{"formula": "interstitial Ag in a-C:H (36 at.% H)", "case": "charge q = +1, average of all cells", "xc": "r2SCAN meta-GGA", "remark": "the glass is a bond-switching model", "Bader atomic charge of Ag at the TS of the hop [e]": 0.57, "total magnetisation at the diffusion saddle point [μ_B]": 0.0, "shortest interatomic distance to Ag at the migration transition state [Å]": 2.08, "strain energy of the glass at the transition state of migration [eV]": 0.15}
{"formula": "single interstitial Ag atom in a-Si₂N₂O", "case": "charge q = +1, average of all cells", "xc": "r2SCAN meta-GGA", "remark": "a learned potential made the glass; the guest binds to a flaw of the glass in some cells", "Bader charge of Ag in the initial state of the migration [e]": 0.66, "total magnetic moment in the initial state of migration [μ_B]": 0.0, "distance between Ag and the closest neighboring atom in the initial configuration for migration [Å]": 2.29, "lattice strain energy of the amorphous network before the migration jump [eV]": 0.28}
{"formula": "hexagonal N₆Ta₅", "sg": "P6₃/mcm, no. 193", "case": "migration of the Ag interstitial", "xc": "r2SCAN meta-GGA", "QB(Ag, TS) from Bader charge analysis [e]": 0.47, "local magnetic moment on Ag in the transition state [μ_B]": 0, "V_rel (saddle point) [Å3]": 18.5, "minimum Ag-N distance at the transition state [Å]": 2.02}
{"formula": "an extra Ag atom in amorphous Si4O5N2", "case": "charge +2, mean over cells' lowest sites", "xc": "r2SCAN meta-GGA", "remark": "a learned potential made the glass; charge or spin leaves the guest in some cells", "electrons lost by Ag according to Bader charge analysis [e]": 0.72, "total magnetization [μ_B]": 1}
{"formula": "RuSi", "sg": "Pm-3m", "case": "Ag migration by the vacancy mechanism, on Si's site, paired with a vacancy of Si", "xc": "r2SCAN meta-GGA", "QB(Ag, TS) from Bader charge analysis [e]": 0.01, "local magnetic moment on Ag in the transition state [μ_B]": 0, "V_rel (saddle point) [Å3]": 6.7, "minimum Ag-Ru distance at the transition state [Å]": 2.41}
{"formula": "Nb4N3", "sg": "I4/mmm", "case": "Ag migration by the interstitial mechanism", "xc": "r2SCAN meta-GGA", "QB(Ag, TS) from Bader charge analysis [e]": -0.72, "local magnetic moment on Ag in the transition state [μ_B]": 0, "V_rel (saddle point) [Å3]": 21.9, "minimum Ag-Nb distance at the transition state [Å]": 2.31, "minimum Ag-N distance at the transition state [Å]": 2.49}
{"formula": "cubic NiSi₂", "sg": "Fm-3m, no. 225", "case": "Ag_Si defect", "xc": "r2SCAN meta-GGA", "QTAIM atomic charge q(Ag) [e]": -0.16, "Ag site moment, m(Ag) [μ_B]": 0, "Ω_rel [Å3]": 1.6, "closest Ag-Ni contact [Å]": 2.52, "closest Ag-Si contact [Å]": 2.65}
{"formula": "extra Ag atom in porous organosilicate glass (SiCOH) with two methyl groups to three Si", "case": "charge q = 0, average of all cells", "xc": "r2SCAN meta-GGA", "remark": "the glass is a bond-switching model", "Bader atomic charge of Ag at the TS of the hop [e]": 0.05, "total magnetisation at the diffusion saddle point [μ_B]": 1, "shortest interatomic distance to Ag at the migration transition state [Å]": 2.74, "strain energy of the glass at the transition state of migration [eV]": 0.01}
{"formula": "cubic CHf", "sg": "Fm-3m, no. 225", "case": "vacancy-mediated Ag diffusion, on the C sublattice, in a pair with one C vacancy", "xc": "r2SCAN meta-GGA", "QB(Ag, TS) from Bader charge analysis [e]": -0.79, "local magnetic moment on Ag in the transition state [μ_B]": 0, "V_rel (saddle point) [Å3]": 21.8, "minimum Ag-C distance at the transition state [Å]": 2.28, "minimum Ag-Hf distance at the transition state [Å]": 2.54}